First-principles data

Crystal & Space group & Theory & Result \\
\hline
CrW$_3$ & Fm$\bar{3}$m & DFT (r2SCAN) & interband ε2 (0.5 eV) 66; interband ε2 (0.75 eV) 59; interband ε2 (1 eV) 76; interband ε2 (1.25 eV) 41; interband ε2 (1.5 eV) 32; interband ε2 (2 eV) 25 \\
Cu$_4$SrZn$_8$ & I4/mmm & DFT (r2SCAN) & interband ε2 (0.5 eV) 144; interband ε2 (0.75 eV) 84; interband ε2 (1 eV) 49; interband ε2 (1.25 eV) 29; interband ε2 (1.5 eV) 20; interband ε2 (2 eV) 13 \\
Sr4Pd3P & Pmm2 & DFT (r2SCAN) & interband ε2 (0.5 eV) 26; interband ε2 (0.75 eV) 40; interband ε2 (1 eV) 20; interband ε2 (1.25 eV) 14; interband ε2 (1.5 eV) 11; interband ε2 (2 eV) 9.4 \\
Cu$_3$PtY$_3$ & Imm2 & DFT (r2SCAN) & interband ε2 (0.5 eV) 76; interband ε2 (0.75 eV) 50; interband ε2 (1 eV) 46; interband ε2 (1.25 eV) 33; interband ε2 (1.5 eV) 20; interband ε2 (2 eV) 9.9 \\
Pd$_8$SbTi$_2$ & C2/m & DFT (r2SCAN) & interband ε2 (0.5 eV) 93; interband ε2 (0.75 eV) 64; interband ε2 (1 eV) 42; interband ε2 (1.25 eV) 33; interband ε2 (1.5 eV) 27; interband ε2 (2 eV) 25 \\
CePd2Si2 & I4/mmm & DFT (r2SCAN) & interband ε2 (0.5 eV) 68; interband ε2 (0.75 eV) 58; interband ε2 (1 eV) 35; interband ε2 (1.25 eV) 21; interband ε2 (1.5 eV) 22; interband ε2 (2 eV) 13 \\
MoW$_4$ & I4/m & DFT (r2SCAN) & interband ε2 (0.5 eV) 19; interband ε2 (0.75 eV) 26; interband ε2 (1 eV) 21; interband ε2 (1.25 eV) 17; interband ε2 (1.5 eV) 19; interband ε2 (2 eV) 27 \\
Pd$_3$Se & Cmcm & DFT (r2SCAN) & interband ε2 (0.5 eV) 56; interband ε2 (0.75 eV) 48; interband ε2 (1 eV) 34; interband ε2 (1.25 eV) 33; interband ε2 (1.5 eV) 27; interband ε2 (2 eV) 13 \\
Fe$_4$MgV & F$\bar{4}$3m & DFT (r2SCAN) & interband ε2 (3 eV) 16; interband ε2 (5 eV) 6.0 \\
YHgIn2 & P4/mmm & DFT (r2SCAN) & interband ε2 (3 eV) 7.9; interband ε2 (5 eV) 6.8 \\
CoCuRhTa & Pmmm & DFT (r2SCAN) & interband ε2 (0.5 eV) 16; interband ε2 (0.75 eV) 21; interband ε2 (1 eV) 27; interband ε2 (1.25 eV) 37; interband ε2 (1.5 eV) 42; interband ε2 (2 eV) 41 \\
Ti3Rh4In & R-3m & DFT (r2SCAN) & interband ε2 (0.5 eV) 62; interband ε2 (0.75 eV) 39; interband ε2 (1 eV) 23; interband ε2 (1.25 eV) 23; interband ε2 (1.5 eV) 23; interband ε2 (2 eV) 16 \\